Calculated properties

| Formula | Case | Method | Remark | Result |
|---|---|---|---|---|
| the reaction SiH3* → SiH2* + H* on Mo/Si-terminated tetragonal MoSi2(110) | - | optB88-vdW//rev-vdW-DF2 | the same calculation in rev-vdW-DF2 missed its lab check | activation barrier from the adsorbed reactant 0.26 eV |
| reaction Hdmap* → dmap* + H* on Cu(111) | Hdmap: 1-dimethylamino-2-propanol, dmap: 1-dimethylamino-2-propoxide | RPBE//rev-vdW-DF2 | the reactant is unbound in this method, so this means little | activation barrier from the adsorbed reactant 1.26 eV |
| elementary step C<sub>2</sub>H<sub>4</sub>* + * → CH<sub>2</sub>CH* + H* on NiSi<sub>2</sub>(111) with Si termination | - | rev-vdW-DF2 | this method missed its lab check | activation barrier from the adsorbed reactant 1.38 eV; energy of the transition state relative to the gas-phase reactant 0.25 eV |
| reaction Ir(EtCp)(cod)* → Ir(cyclo[C(CHCH3)CHCHCHCH])(cod)* + H* on Ir(211) | cod: 1,5-cyclooctadiene | optB88-vdW//rev-vdW-DF2 | the same calculation in rev-vdW-DF2 missed its lab check | activation barrier from the adsorbed reactant 0.81 eV; energy of the transition state relative to the gas-phase reactant -3.35 eV |
| the reaction CH3C(O)2CHC(CH3)O* → CH3C(O)2CHC(CH2)O* + H* on Ru(10-15) | - | RPBE//rev-vdW-DF2 | - | activation barrier from the adsorbed reactant 0.40 eV |
| reaction Ta(NH3)Cp(CO)2* → Ta(NH3)Cp(CO)* + CO* on N-terminated ε-TaN(10-11) | - | optB88-vdW//rev-vdW-DF2 | the same calculation in rev-vdW-DF2 missed its lab check; a bond is so stretched that an adsorbate may be little more than its pieces; a pose with a barely broken bond is lower; the barrier may be far too high, as the path may not begin at the reactant's lowest pose; an earlier saddle may be higher | activation barrier from the adsorbed reactant 0.29 eV |
| reaction Mo((CH3)3CN)Cl* → MoCl* + (CH3)3CN* on Mo(110) | - | RPBE//rev-vdW-DF2 | the saddle is mainly another motion than the bond's breaking | activation barrier from the adsorbed reactant 0.59 eV |
| reaction NiCp2* → Ni(cyclo[CCHCHCHCH])(Cp)* + H* on Ni/Si-terminated NiSi(111) precovered with 1.3 (Cp) per nm² | surface cell area 1.54 nm² | r2SCAN+rVV10//rev-vdW-DF2 | the same calculation in rev-vdW-DF2 missed its lab check on clean surfaces' barriers | activation barrier from the adsorbed reactant 0.71 eV; energy of the transition state less that on the clean surface, both relative to the gas 0.17 eV |
| SiH(ads) → H(ads) + Si(ads) over Rh(111) at 7.9 nm⁻² CO precoverage | surface cell area 1.01 nm² | r2SCAN+rVV10//rev-vdW-DF2 | the same calculation in rev-vdW-DF2 missed its lab check on clean surfaces' barriers; the barrier may be too high, as the path starts above the reactants' lowest state; the slab's lower magnetic state isn't used | activation barrier from the adsorbed reactant 0.60 eV; reverse activation barrier from the separately adsorbed products 0.41 eV |
| surface step [AlH<sub>2</sub>(Me-amd)]_ads → [AlH<sub>2</sub>]_ads + [Me-amd]_ads on the Al/Co-terminated (110) facet of CoAl | Me-amd: N,N'-dimethylacetamidinate | rev-vdW-DF2 | this method missed its lab check; the path may rise further; a much lower path may exist; only an estimate, as no saddle converged | activation barrier from the adsorbed reactant 1.27 eV; energy of the transition state relative to the gas-phase reactant -2.44 eV |
| surface reaction Ti(NH<sub>2</sub>)F<sub>3</sub>(ads) → Ti(HF)(NH)F<sub>2</sub>(ads) on TiN(100) with N/Ti termination | - | optB88-vdW//rev-vdW-DF2 | the same calculation in rev-vdW-DF2 missed its lab check | activation barrier from the adsorbed reactant 2.85 eV |
| elementary step CH<sub>3</sub>NCH* + * → CH<sub>2</sub>NCH* + H* on θ-CuAl<sub>2</sub>(001) with Al termination | - | rev-vdW-DF2 | this method missed its lab check | activation barrier from the adsorbed reactant 0.90 eV |
| CHCHC* → CHC* + CH* on Ru/Si-terminated RuSi(110) with the CsCl structure | - | optB88-vdW//rev-vdW-DF2 | the same calculation in rev-vdW-DF2 missed its lab check | activation barrier from the adsorbed reactant 1.61 eV |
| bond cleavage in HCO* yielding CH* and O* on the Co/Si-terminated (100) facet of CoSi decorated with Si adatoms at 13.7 nm⁻² | surface cell area 1.17 nm² | RPBE//rev-vdW-DF2 | the surface itself rearranges; the barrier may be far too high, as the path may not begin at the reactant's lowest pose | activation barrier from the adsorbed reactant 1.49 eV |
| SiH<sub>3</sub>CH<sub>3</sub>* ⟶ SiH<sub>2</sub>CH<sub>3</sub>* + H* at the Ni-terminated (100) facet of δ-phase Ni<sub>2</sub>Si (lattice constants b < a < c) | - | optB88-vdW//rev-vdW-DF2 | the same calculation in rev-vdW-DF2 missed its lab check; it probably has a faster way to split | activation barrier from the adsorbed reactant 0.21 eV; energy of the transition state relative to the gas-phase reactant -1.45 eV |
| bond cleavage in MoO(NH)(OH)Cl<sub>2</sub>* yielding Mo(NH)(OH)Cl<sub>2</sub>* and O* on the Mo/N-terminated (001) facet of β-phase Mo<sub>2</sub>N | - | optB88-vdW//rev-vdW-DF2 | the same calculation in rev-vdW-DF2 missed its lab check | activation barrier from the adsorbed reactant 1.33 eV |
| the reaction AlCl* → Al* + Cl* on Al/Ni-terminated NiAl(110) precovered with 10.7 O per nm² | 0.94 nm² cell | r2SCAN+rVV10//rev-vdW-DF2 | the same calculation in rev-vdW-DF2 missed its lab check on clean surfaces' barriers; the surface itself rearranges; only an estimate, as no saddle converged | activation barrier from the adsorbed reactant 1.49 eV; reverse activation barrier from the separately adsorbed products 0.22 eV |
| the reaction SiF3N(CH3)2* → SiF2N(CH3)2* + F* on Si-terminated NbSi2(10-12) | - | rev-vdW-DF2 | this method missed its lab check; the saddle has no imaginary mode on a rigid slab; the surface itself rearranges; DFT didn't follow the whole path | activation barrier from the adsorbed reactant 0.57 eV; energy of the transition state relative to the gas-phase reactant 0.00 eV |